PBEsol ΔSCF on r²SCAN+rVV10 geometries predicts that a surface Hf atom (bonded to 5 O, and to 2 F of the adsorbate; 1.1 Å below the adsorbate-free surface's top heavy atom) beside reacted NF3 (split into N (on O) and 3 × F (on Hf)) on bare (001) surface of monoclinic HfO₂ (coverage 0.95 per nm²) (remark: its lab check passed, but had no case like this; the surface is metastable, as it has a lower form; other products may be lower; less sure for a transition metal in a compound) has a core-level Hf 4f7/2 binding-energy shift (relative to the substrate's own line) of 0.42 eV.